Computed values

| formula | symmetry | functional | remark | density of states within about 0.4 eV of the Fermi level [states/eV per atom] |
|---|---|---|---|---|
| AuPd | Fd-3m | WC | doubtful: the k-mesh, or the interpolation on it, may be too coarse | 0.859 |